Simulation summary

Task: estimate the r²SCAN result for Sn2InAlSr2 (P6_3mc, #186).
Answer: ΔE_mix vs. P63/mmc SrInSn and P63/mmc SrAlSn 9.08 meV/atom